1. TaNb2C3 (P4/nmm): optB88-vdW N(E) within ~0.4 eV of EF 0.340 states/eV per atom